Computed values

Calculations on ZnInGaS4 [I-4] with r2SCAN yield a hole mass (harmonic mean over directions) of 0.491 m_e and a highest zone-centre vibration of the computed cell of 348.0 cm⁻¹.
Calculations on Sr3Ga2SnPb [Imm2] with HSE06 yield a formation energy of -0.61 eV per atom.
With SevenNet-0 (machine-learned potential), we obtain for YHfNbO6 [P-31c] an elastic constant C44 of 67.59 GPa, a Poisson's ratio (Hill average) of 0.312, a longitudinal speed of sound in a polycrystal of 5.948 km/s, a transverse speed of sound in a polycrystal of 3.107 km/s and an elastic Debye temperature of 434.5 K.
With PBEsol, we obtain for MoCuAl2 [P4/mmm] a lowest optical phonon at the zone centre (negative if imaginary) of 166.7 cm⁻¹.
With HISS, we obtain for Nb3Cr [Immm] a computed band gap of 0.00 eV.
Calculations on V5W4 [P-3m1] with r2SCAN+SOC yield a density of states within about 0.2 eV of the Fermi level of 0.944 states/eV per atom.
With HSE06, we obtain for SrCa2Al2As4 [C2/m] (remark: doubtful) a hole mass (harmonic mean over directions) of 0.534 m_e.
With r2SCAN+rVV10+SOC, we obtain for ZrWSe2Te2 [P3m1] a computed band gap of 0.00 eV.